First-principles data

According to r²SCAN+rVV10, the Pd(Mo) defect in 2H-MoTe2 (remark: the spin is unsure) has a unpaired electrons (charge +2) of 0.0, a unpaired electrons (charge +1) of 1 and a local moment on the Pd atom (charge +1, in its PAW sphere) of 0.04 μB. At the DFT-r2SCAN level, Pt on B's site in zinc-blende BP [F-43m] (remark: the spin is unsure) shows a unpaired electrons (charge +2) of 1, a unpaired electrons (charge +1) of 0.0, a unpaired electrons (charge 0) of 1, a unpaired electrons (charge -1) of 0.0, a local moment on the Pt atom (charge +2, in its PAW sphere) of 0.25 μB and a local moment on the Pt atom (charge 0, in its PAW sphere) of 0.26 μB. According to DFT-r2SCAN, the Cr(i) defect in cubic MgZn3Se4 [P-43m, no. 215] (atomically ordered alloy) (remark: a lower state may be missing) has a unpaired electrons (charge +2) of 4, a unpaired electrons (charge +1) of 5, a local moment on the Cr atom (charge +2, in its PAW sphere) of 3.41 μB and a local moment on the Cr atom (charge +1, in its PAW sphere) of 3.70 μB. At the DFT-r2SCAN level, the Bi(Y) defect in monoclinic YAl3N4 [Cm, no. 8] (atomically ordered alloy) shows a unpaired electrons (charge +2) of 0.0, a unpaired electrons (charge +1) of 1, a unpaired electrons (charge 0) of 0.0, a unpaired electrons (charge -1) of 1, a local moment on the Bi atom (charge +1, in its PAW sphere) of 0.05 μB and a local moment on the Bi atom (charge -1, in its PAW sphere) of 0.25 μB. At the DFT-r2SCAN level, the Ag(Ti) defect in tausonite (SrTiO3) (remark: the spin is unsure) shows a unpaired electrons (charge +1) of 0.0, a unpaired electrons (charge 0) of 1, a unpaired electrons (charge -1) of 2, a unpaired electrons (charge -2) of 1, a unpaired electrons (charge -3) of 0.0 and a local moment on the Ag atom (charge 0, in its PAW sphere) of 0.35 μB. According to r²SCAN+rVV10, the C(i) defect in tetragonal Al2SbAs [P-4m2, no. 115] (atomically ordered alloy) (remark: the spin is unsure; a lower state may be missing) has a unpaired electrons (charge +1) of 1, a unpaired electrons (charge 0) of 0.0, a unpaired electrons (charge -1) of 1, a local moment on the C atom (charge +1, in its PAW sphere) of 0.29 μB and a local moment on the C atom (charge -1, in its PAW sphere) of 0.32 μB. At the DFT-r2SCAN level, As on O's site in monoclinic HfO2 [P21/c] (on the 4e site with 3 Hf + 1 O neighbours at a mean 2.19 Å) shows a unpaired electrons (charge +7) of 0.0. At the DFT-r2SCAN level, the P(O) defect in distorted-rutile NbO2 [I4_1/a, no. 88] (16f site, 3-fold Nb coordination, ⟨d⟩ = 2.04 Å) shows a unpaired electrons (charge 0) of 1 and a local moment on the P atom (charge 0, in its PAW sphere) of -0.01 μB.